BaPdPtSn (space group R3m) by DFT (r2SCAN) => DOS(E_F) (with SOC) 0.57 per eV per atom
Sc3Zr3RuBi2 (space group P-62m) by DFT (r2SCAN) => DOS(E_F) (with SOC) 1.17 per eV per atom
CsCl-type plutonium arsenide by DFT (r2SCAN) => DOS(E_F) (with SOC) 1.41 per eV per atom
ScPt2In7 (space group I4/mmm) by DFT (r2SCAN) => DOS(E_F) (with SOC) 0.39 per eV per atom
Am2O2(SO4) (space group C2/c) by DFT (r2SCAN) => DOS(E_F) (with SOC) 0.21 per eV per atom
Au3AlSn (space group C2/m) by DFT (r2SCAN) => DOS(E_F) (with SOC) 0.36 per eV per atom
NiPdAuSn (space group F-43m) by DFT (r2SCAN) => DOS(E_F) (with SOC) 0.44 per eV per atom
V5W2Mo (space group I4/mmm) by DFT (r2SCAN) => DOS(E_F) (with SOC) 1.07 per eV per atom
La4RhSn2 (space group P21/m) by DFT (r2SCAN) => DOS(E_F) (with SOC) 0.42 per eV per atom
NbRuIr2 (space group P4/mmm) by DFT (r2SCAN) => DOS(E_F) (with SOC) 0.66 per eV per atom, binding energy per atom relative to free atoms (SOC included) 6.86 eV atom⁻¹
TaNb6Au (space group Amm2) by DFT (r2SCAN) => DOS(E_F) (with SOC) 0.79 per eV per atom
SrIrSi (space group Cmce) by DFT (r2SCAN) => DOS(E_F) (with SOC) 0.29 per eV per atom